When the removal of one surface atom as GaCl3(g) on initially bare In0.5Ga0.5As(110), after adsorbing 16.5 Cl per nm² (1.46 nm² cell) is calculated with RPBE//r2SCAN+rVV10 (remark: not checked against measurements; a rebuilt layer, which a real surface needn't reach; an upper bound; the alloy is an ordered stand-in), the removal energy of the most easily removed site found, with surface species providing any ligands is -0.26 eV.
We ran rev-vdW-DF2//r2SCAN+rVV10 on the removal of one surface atom as Rh(g) on Rh(100) slab, initially bare, with Br surface coverage of 3.5 atoms per square nanometre (1.15 nm² surface cell) (remark: not checked against measurements; an upper bound) and found that its removal energy of the most easily removed site found, with surface species providing any ligands is 6.60 eV.
We ran rev-vdW-DF2//r2SCAN+rVV10 on the removal of one surface atom as RuI(g) on initially bare RuAl(110), after adsorbing 12.0 I per nm² (1.00 nm² cell) (remark: not checked against measurements; a rebuilt layer, which a real surface needn't reach; an upper bound; r2SCAN+rVV10's magnetism here may be an artefact) and found that its removal energy of the most easily removed site found, with surface species providing any ligands is 5.35 eV.
We ran r2SCAN+rVV10 on the removal of one surface atom as Ag(g) on Ag(100) slab, initially bare, with F surface coverage of 6.0 atoms per square nanometre (1.33 nm² surface cell) (remark: not checked against measurements; an upper bound) and found that its removal energy of the most easily removed site found, with surface species providing any ligands is 3.60 eV.
When the removal of one surface atom as GeF2(g) on Ge(111) with one H on every top Ge atom after H→F exchange of 4.8 per nm² (1.25 nm² surface cell) is calculated with HSE06//r2SCAN+rVV10 (remark: not checked against measurements; an upper bound), the removal energy of the most easily removed site found, with surface species providing any ligands is 3.26 eV.
When the removal of one surface atom as AlF3(g) on bare AlN(101̄0) following fluorine adsorption, 8.6 × 10¹⁴ cm⁻² F added (0.93 nm² surface cell) is calculated with r2SCAN+rVV10 (remark: not checked against measurements; a rebuilt layer, which a real surface needn't reach; an upper bound), the removal energy of the most easily removed site found, with surface species providing any ligands is 5.56 eV.
When the removal of one surface atom as TaF(g) on initially clean cubic TaN(100) after adsorption of 2.6 F atoms per nm² (0.77 nm² surface cell) is calculated with r2SCAN+rVV10 (remark: not checked against measurements; an upper bound; r2SCAN+rVV10's magnetism here may be an artefact; the starting surface has a lower form), the removal energy of the most easily removed site found, with surface species providing any ligands is 8.45 eV.
We ran HSE06//r2SCAN+rVV10 on the removal of one surface atom as SiI(g) on I-covered Si(111) at 1.3 I atoms/nm², starting from the clean (2×2) reconstruction with adatoms and rest atoms (1.53 nm² surface cell) (remark: not checked against measurements; a rebuilt layer, which a real surface needn't reach; an upper bound) and found that its removal energy of the most easily removed site found, with surface species providing any ligands is 6.16 eV.
We ran RPBE//r2SCAN+rVV10 on the removal of one surface atom as SiF3(g) on H-passivated 4H-SiC(0001̄), one H on each outermost C, after 4.1 HF per nm² have been taken up (0.98 nm² surface cell) (remark: not checked against measurements; a rebuilt layer, which a real surface needn't reach; an upper bound; on the hexagonally stacked one of this polytype's two terraces) and found that its removal energy of the most easily removed site found, with surface species providing any ligands is 3.16 eV.
When the removal of one surface atom as GeF4(g) on fluorinated rutile GeO₂(110) with 5.6 terminal F/nm² and 5.6 bridging F/nm², plus 0.9 adsorbed HF/nm² (1.07 nm² surface cell) is calculated with RPBE//r2SCAN+rVV10 (remark: not checked against measurements; an upper bound; sensitive to the slab's thickness), the removal energy of the most easily removed site found, with surface species providing any ligands is 0.30 eV.
When the removal of one surface atom as CCl2(g) on initially bare diamond(100), with symmetric dimers (2×1), after adsorbing 7.9 HCl per nm² (1.01 nm² surface cell) is calculated with rev-vdW-DF2//r2SCAN+rVV10 (remark: not checked against measurements; an upper bound; r2SCAN+rVV10's magnetism here may be an artefact), the removal energy of the most easily removed site found, with surface species providing any ligands is 9.51 eV.
When the removal of one surface atom as Nb(g) on initially bare NbN(100), after replacing 10.3 N per nm² by 3 F each (0.78 nm² cell) is calculated with r2SCAN+rVV10 (remark: not checked against measurements; a rebuilt layer, which a real surface needn't reach; an upper bound; the slab may be too thin), the removal energy of the most easily removed site found, with surface species providing any ligands is 8.62 eV.
We ran RPBE//r2SCAN+rVV10 on the removal of one surface atom as TiBr4(g) on reconstructed clean C54-TiSi₂(001) after adsorption of 15.3 Br per nm² (1.57 nm² surface cell) (remark: not checked against measurements; a lower structure may exist; a rebuilt layer, which a real surface needn't reach; an upper bound; r2SCAN+rVV10's magnetism here may be an artefact) and found that its removal energy of the most easily removed site found, with surface species providing any ligands is 0.36 eV.
We ran RPBE//r2SCAN+rVV10 on the removal of one surface atom as TiF4(g) on SrO-terminated tetragonal SrTiO₃(001), initially clean, with 14.9 HF nm⁻² adsorbed (1.21 nm² surface cell) (remark: not checked against measurements; a rebuilt layer, which a real surface needn't reach; an upper bound) and found that its removal energy of the most easily removed site found, with surface species providing any ligands is 3.18 eV.
When the removal of one surface atom as WBr3(g) on initially bare W(110), after adsorbing 14.2 Br per nm² (0.85 nm² cell) is calculated with r2SCAN+rVV10 (remark: not checked against measurements; a rebuilt layer, which a real surface needn't reach; an upper bound), the removal energy of the most easily removed site found, with surface species providing any ligands is 1.14 eV.
We ran rev-vdW-DF2//r2SCAN+rVV10 on the removal of one surface atom as HfF4(g) on fluorinated monoclinic HfO₂(001) with a bridging F coverage of 7.6 per nm², in which 3.8 O per nm² have been replaced by 2 F each (1.05 nm² surface cell) (remark: not checked against measurements; an upper bound; the starting surface has a lower form) and found that its removal energy of the most easily removed site found, with surface species providing any ligands is 3.87 eV.
When the removal of one surface atom as Ga(g) on bare GaAs(110) following oxygen adsorption, 26.6 × 10¹⁴ cm⁻² O added (1.35 nm² surface cell) is calculated with rev-vdW-DF2//r2SCAN+rVV10 (remark: not checked against measurements; a rebuilt layer, which a real surface needn't reach; an upper bound), the removal energy of the most easily removed site found, with surface species providing any ligands is 6.67 eV.
We ran rev-vdW-DF2//r2SCAN+rVV10 on the removal of one surface atom as TaO2(g) on Ta(110) slab, initially bare, with O surface coverage of 26.1 atoms per square nanometre (0.92 nm² surface cell) (remark: not checked against measurements; a rebuilt layer, which a real surface needn't reach; an upper bound) and found that its removal energy of the most easily removed site found, with surface species providing any ligands is 6.02 eV.
When the removal of one surface atom as YCl3(g) on hydroxylated bixbyite Y₂O₃(111) (3.1 bridging OH/nm²) after adsorption of 3.1 HCl/nm² (1.94 nm² surface cell) is calculated with rev-vdW-DF2//r2SCAN+rVV10 (remark: not checked against measurements; a rebuilt layer, which a real surface needn't reach; an upper bound), the removal energy of the most easily removed site found, with surface species providing any ligands is 7.53 eV.
When the removal of one surface atom as SiF4(g) on (100) surface of Si₀.₅Ge₀.₅, reconstructed p(2×2) with buckled dimers and initially bare, after adsorbing 4.9 HF per square nanometre (1.23 nm² surface cell) is calculated with RPBE//r2SCAN+rVV10 (remark: not checked against measurements; a rebuilt layer, which a real surface needn't reach; an upper bound; one random arrangement of the alloy), the removal energy of the most easily removed site found, with surface species providing any ligands is 1.19 eV.
When the removal of one surface atom as NbF5(g) on initially bare Nb(110), after adsorbing 9.8 F per nm² (0.92 nm² cell) is calculated with rev-vdW-DF2//r2SCAN+rVV10 (remark: not checked against measurements; an upper bound), the removal energy of the most easily removed site found, with surface species providing any ligands is 7.15 eV.
We ran RPBE//r2SCAN+rVV10 on the removal of one surface atom as H2O(g) on HBr/SnO₂(110) (rutile, 4.7 molecules nm⁻² adsorbed on the clean surface) (1.29 nm² surface cell) (remark: not checked against measurements; an upper bound; sensitive to the slab's thickness) and found that its removal energy of the most easily removed site found, with surface species providing any ligands is 0.73 eV.
When the removal of one surface atom as Au(g) on initially bare Au(111), after adsorbing 1.1 O per nm² (0.87 nm² cell) is calculated with r2SCAN+rVV10 (remark: not checked against measurements; an upper bound), the removal energy of the most easily removed site found, with surface species providing any ligands is 4.81 eV.
We ran r2SCAN+rVV10 on the removal of one surface atom as LaBr3(g) on initially bare hexagonal La2O3(0001), after adsorbing 7.5 HBr per nm² (1.20 nm² cell) (remark: not checked against measurements; a rebuilt layer, which a real surface needn't reach; an upper bound) and found that its removal energy of the most easily removed site found, with surface species providing any ligands is 6.99 eV.
When the removal of one surface atom as PO(g) on bare InP(110) following oxygen adsorption, 24.5 × 10¹⁴ cm⁻² O added (1.47 nm² surface cell) is calculated with RPBE//r2SCAN+rVV10 (remark: not checked against measurements; a rebuilt layer, which a real surface needn't reach; an upper bound), the removal energy of the most easily removed site found, with surface species providing any ligands is 6.60 eV.
We ran RPBE//r2SCAN+rVV10 on the removal of one surface atom as Zr(g) on initially bare ZrN(100) with 9.5 × 10¹⁴ N cm⁻² replaced by O (0.84 nm² surface cell) (remark: not checked against measurements; an upper bound) and found that its removal energy of the most easily removed site found, with surface species providing any ligands is 6.20 eV.
When the removal of one surface atom as TiBr4(g) on initially clean anatase TiO₂(001) after adsorption of 10.9 HBr/nm² (1.28 nm² surface cell) is calculated with r2SCAN+rVV10 (remark: not checked against measurements; a lower structure may exist; a rebuilt layer, which a real surface needn't reach; an upper bound; the starting surface has a lower form), the removal energy of the most easily removed site found, with surface species providing any ligands is 1.20 eV.
When the removal of one surface atom as GaF3(g) on F-covered GaN(0001) having three F atoms for each four uppermost Ga, at an adsorbed HF coverage of 1.0 nm⁻² (1.05 nm² surface cell) is calculated with rev-vdW-DF2//r2SCAN+rVV10 (remark: not checked against measurements; an upper bound; the polar slab has an unscreened field), the removal energy of the most easily removed site found, with surface species providing any ligands is 5.41 eV.
When the removal of one surface atom as SiF4(g) on a-Si₂N₂O bearing 1.7 NH₂, 3.4 OH and 3.4 NH nm⁻², after adsorption of 6.8 HF nm⁻² (1.18 nm² surface cell) is calculated with rev-vdW-DF2//r2SCAN+rVV10 (remark: not checked against measurements; a rebuilt layer, which a real surface needn't reach; an upper bound; one patch of a glass that a learned potential made; the starting surface has a lower form), the removal energy of the most easily removed site found, with surface species providing any ligands is 1.92 eV.
We ran HSE06//r2SCAN+rVV10 on the removal of one surface atom as SiF4(g) on rearranged form of amorphous SiO2 with free OH, after adsorbing 4.1 HF per nm² (1.45 nm² cell) (remark: not checked against measurements; a rebuilt layer, which a real surface needn't reach; an upper bound; one patch of a glass that a learned potential made) and found that its removal energy of the most easily removed site found, with surface species providing any ligands is 6.11 eV.
When the removal of one surface atom as SiBr4(g) on initially bare β-Si3N4(10-10), after replacing 1.5 N per nm² by 3 Br each (1.32 nm² cell) is calculated with RPBE//r2SCAN+rVV10 (remark: not checked against measurements; a rebuilt layer, which a real surface needn't reach; an upper bound), the removal energy of the most easily removed site found, with surface species providing any ligands is 6.94 eV.
When the removal of one surface atom as SiO(g) on otherwise bare NiSi(010) slab (Pnma, with b the smallest lattice parameter) carrying 3.5 O adatoms per nm² (1.13 nm² surface cell) is calculated with r2SCAN+rVV10 (remark: not checked against measurements; a rebuilt layer, which a real surface needn't reach; an upper bound; the starting surface has a lower form), the removal energy of the most easily removed site found, with surface species providing any ligands is 4.68 eV.